First-principles data

P42/nmc-phase HfO2 whose cation sites are 12.5% Y and whose O sites are 3.12% vacant, the vacancies compensating the dopant, εxx = εyy = +2% referred to the polar phase's (001) plane, this phase's own lowest-energy orientation, one SQS realization, Hf28Y4O62 by HSE06 on r²SCAN+rVV10 geometries (remark: not checked against measurements; the tetragonal cell is distorted, and is tetragonal only on average) => top of the occupied states relative to that of the polar orthorhombic Pca2_1 film, anion-aligned 0.04 eV, E_CBM − E_CBM(polar Pca21 film), aligned at the anions 0.52 eV
Ga_Ni in a-Ni50Zr50, mean of the per-site values by RPBE on r²SCAN geometries (remark: not checked against measurements; a learned potential made the glass; only 2 sites gave a value; sites were chosen for an easy hop of the host's atom) => impurity–vacancy binding energy with a neighboring V_Ni (positive values mean attraction) 0.07 eV, vacancy-mediated migration barrier into an adjacent Ni vacancy 0.40 eV
hydroxylated monoclinic HfO2(-111), with 2.3 terminal OH and 2.3 bridging OH per nm², C atom (in C10H14IrO4; bonded to 3 H and C; one of 4 alike) of the adsorbed product of the step O-H* + Ir(acac)3 → O-Ir(acac)2* + Hacac, coverage 0.76 per nm² by PBEsol ΔSCF on r²SCAN+rVV10 geometries (remark: not checked against measurements; the product may have lower forms) => core-level C 1s binding-energy shift (relative to C bonded to 3 H and C in gaseous Ir(acac)3) -0.28 eV
Si2H6 on F-precovered (12.3 F/nm²) Ru/Si-terminated CsCl-type RuSi(110), 0.97 nm² surface supercell by rev-vdW-DF2 (remark: this method missed its lab check on clean surfaces; the surface itself rearranges; the layer rearranges into a lower form than its reference; an adsorbed state may be short-lived; it may split as it lands; the layer has a lower arrangement that the search missed; may include a further rebuilding of the surface) => adsorbate binding energy (negative = attractive) -0.46 eV
monoclinic O2Zr [P21/c, monoclinic], Nb_Zr, charge 0, spin 1/2, about C1 symmetry, nucleus: Zr with 7 O at 2.04 to 2.28 Å, 3.32 Å from the atom with the most spin by DD-PBE0 on HSE06 geometries => Voronoi atomic spin population ρ 0.001 electrons
amorphous In-Zn mixed oxide with a molar In-to-Zn ratio of 2:1, O atom (neighbours In at 2.04 Å (which has 5 O), In at 2.09 Å (6 O), In at 2.12 Å (5 O)), 1 eV broadening applied, energies calibrated with the experimental ZnO peak, for defect-free quenched realization 3 after reorganising to a lower-energy structure by r²SCAN with a full core hole (remark: not checked against measurements; a learned potential made the glass) => σ_peak (O K-edge absorption, 1st of 3 peaks) 1.04 Mb, O K-edge XANES peak height (absolute cross section, 2nd of 3 peaks) 0.59 Mb, absolute height of the 3rd of 3 oxygen K-edge absorption peaks 0.62 Mb
vacuum-separated Hf0.5Zr0.5O2 (001) slab containing 6 cation planes and constructed from the non-centrosymmetric orthorhombic structure (space group Pca2_1), polar along c, Hf and Zr alternating plane by plane, 1×2 supercell, 2 OH⁻ added to the positive end and 2 H⁺ added to the negative end of the polarization, 2 Dy replacing Hf and 1 missing O per 53 Å² cell, dopants placed in the middle layers by one-shot HSE06 on r²SCAN+rVV10 orbitals and geometries (remark: not checked against measurements; includes the doped film's leaving its phase; includes a move of the O vacancy to the surface; sensitive to the arrangement of H; the k-mesh can miss a band edge; 4f levels left out) => ionization energy at the positive polar face 6.06 eV, ionisation energy at the polarisation's negative face 8.00 eV, EA (positive polar face) 2.17 eV, P− surface electron affinity 4.11 eV, computed energy gap (counting any surface states) 3.89 eV
monoclinic Ga2O3, Mg_Ga-N_O pair, charge +3, spin 1/2, on the O site with 3 Ga at a mean 1.91 Å and the Ga site with 6 O at a mean 2.00 Å, about C1 symmetry, nucleus: Ga with 4 O at 1.79 to 2.03 Å, 2.76 Å from the atom with the most spin by PBEsol on HSE06 geometries => ⁶⁹Ga nuclear quadrupole coupling eQV_zz/h 59.1 MHz, Voronoi atomic spin population ρ 0.011 electrons
reaction Cu(hfac)2(g) + 5 H2(g) + 8 O2(g) → Cu(s) + 10 CO2(g) + 12 HF(g), hfac: hexafluoroacetylacetonate by ωB97M(2) with measured sublimation enthalpies (remark: the same calculation in ωB97M-V missed its lab check) => heat of reaction at 298 K (ΔH) -41.54 eV
amorphous In-Ga oxide (In:Ga = 2:1), O atom (bonded to 4 In; 3.36 Å from the defect) at interstitial H (charge +1; as a hydroxyl; nearest metals Ga at 2.4 Å, In at 2.6 Å, Ga at 2.7 Å, In at 2.7 Å and Ga at 2.8 Å) by r2SCAN meta-GGA (remark: such values missed their lab check; a learned potential made the glass) => ¹⁷O quadrupole coupling constant (C_Q) 1.75 MHz, quadrupolar asymmetry parameter ηQ 0.79
amorphous In-Zn mixed oxide with a molar In-to-Zn ratio of 1:1, Zn atom (bonded to 4 O; 2.87 Å from the defect) at an O vacancy with one H 4.6 Å away (charge -1; as H on metal; the missing O was bonded to 3 In and 1 Zn; the metals nearest to the vacant site are In at 1.7 Å, In at 2.3 Å, In at 2.5 Å, In at 2.5 Å and Zn at 3.5 Å) by LAK on r²SCAN geometries (remark: such values missed their lab check; a learned potential made the glass; it may ionize in a larger cell; metals trap two of the electrons, and in HSE06 such forms are almost never as stable as charge +1) => nuclear quadrupole coupling constant C_Q of ⁶⁷Zn 29.5 MHz
β-Si3N4(0001) surface terminated with 6.0 NH2 and 6.0 NH per nm², band of the symmetric Si-N stretch of NH bonded to two Si (mixed with the symmetric Si-C stretch of CH3 bonded to Si; rock of CH3 bonded to Si; one mode per cell) at the reacting site after the step N-H* + SiMe2(NMe2)2 → N-SiMe2(NMe2)* + HNMe2, 1.5 nm² supercell by r²SCAN+rVV10 (remark: the product may have lower forms; less sure, as it couples to atoms that were held) => relative contribution of the named vibration to the band 31 %